## RhSb in No. 62, (001) slab, d$_{slab}$ = 9.5 Å
r2SCAN+SOC results
electronic density of states near the Fermi level (within about 0.2 eV): 0.398 states/eV per atom

## Cd2SnSiAs4 in I-42m
r2SCAN results
electronic density of states near the Fermi level (within about 0.4 eV): 0.114 states/eV per atom

## WIr in No. 123, (110) slab, d$_{slab}$ = 5.8 Å
PET-OMat-S (machine-learned potential) results
surface energy σ: 3.32 J m⁻²

## SiP, neutral phosphorus vacancy in a sheet, P-rich limit, 64-atom supercell
LDA results
remark: doubtful: it includes the strain energy of another functional's geometry
defect formation enthalpy ΔH$_{f}$: 2.87 eV

## MnFe$_{2}$PtPd$_{2}$ in No. 2
BEEF-vdW results
magnetization M: 1.76 Bohr magnetons per atom

## Hf2Zr2VN5 in C2/m, (100) surface, 13.7 Å film
PBEsol results
magnetization M: 0.04 Bohr magnetons per atom

## Ru$_{2}$Co$_{2}$CuAl$_{5}$ in No. 123, (110) slab, d$_{slab}$ = 8.4 Å
PBEsol results
calculated energy band gap: 0.00 eV

## Ti4NiC2 in Cmcm, Al substituting for Ni, 1 in 6
PBEsol results
electronic density of states near the Fermi level (within about 0.4 eV): 0.619 states/eV per atom

## RuCu$_{3}$Zn$_{4}$ in No. 123, neutral ruthenium vacancy, 32 atoms per supercell, pure elements as reference
r2SCAN+SOC results
remark: doubtful: it includes the strain energy of another functional's geometry
defect formation enthalpy ΔH$_{f}$: 0.49 eV

## Ti7WCu8 in Amm2, neutral Ti vacancy (site 2 of 5), 32-atom cell
r2SCAN results
electronic density of states near the Fermi level (within about 0.4 eV): 0.729 states/eV per atom

## W$_{2}$MoGe$_{2}$Si$_{4}$ in No. 107, (110) slab, d$_{slab}$ = 6.9 Å
r2SCAN+SOC results
remark: doubtful: it includes the strain energy of another functional's geometry
surface energy σ: 2.15 J m⁻²

## Y$_{2}$SnTe$_{4}$ in No. 12
r2SCAN results
directionally averaged hole effective mass (harmonic mean): 0.619 m0

## Cd$_{2}$HgZn$_{3}$Se$_{6}$ in No. 8
DD-r2SCANH results
calculated largest gap near E$_{F}$: 1.808 eV
calculated E$_{gap}$ (HOMO-LUMO): 1.808 eV

## Zr$_{4}$Pt$_{2}$Pd$_{2}$Al$_{3}$Ga in No. 44
PET-OMAD-S (machine-learned potential) results
formation energy: -0.86 eV/atom

## NaLiTe in Pnma, (100) surface, 11.4 Å film
HSE06 results
average nearest-neighbor distance: 2.803 Å
geometric slab thickness excluding atomic radii: 10.76 Å
closest atom–atom distance: 2.572 Å

## La2AgSi3 in P-6m2, neutral La vacancy, 24-atom cell, from the pure elements
MACE-MPA-0 (machine-learned potential) results
defect formation enthalpy ΔH$_{f}$: 4.04 eV